Calculations on NiPSiO (Pmc21) with vdW-DF2 (remark: doubtful: it includes the strain energy of another functional's geometry) yield a formation energy per atom of -0.97 eV per atom.
With DFT-PBEsol, we obtain for IrCo2RuSi4 (Pmmm, No. 47) a formation energy per atom of -0.47 eV per atom.